With HISS, we obtain for V_O + N near the interface of a-HfO2 on a-InGa3Zn2O8 (at a depth of 2.0 Å in amorphous HfO2 from interface 1) (remark: one site in one model; one charge is only metastable; the defect moves or rebonds away from this site; includes a wider rearrangement of the stack; the same calculation in HSE06 missed its lab check) a trap energy ET − EV for the +3/+2 transition, with respect to the a-InGa3Zn2O8 valence band of 3.85 eV.